First-principles data

Compound  Space group  Theory  Remark  E_mix (ref. CaZn₃Ga and CaZn₃In, both I4mm) [meV/atom]
Ca3Zn9InGa2  Fmm2  BEEF-vdW  doubtful: it includes the strain energy of another functional's geometry  0.891